Simulation summary

r²SCAN+rVV10 predicts that Y5SnTe4 (space group I4/m) has a nearest neighbours (Y–Sn) of 2.99 Å and a nearest neighbours (Y–Te) of 3.08 Å.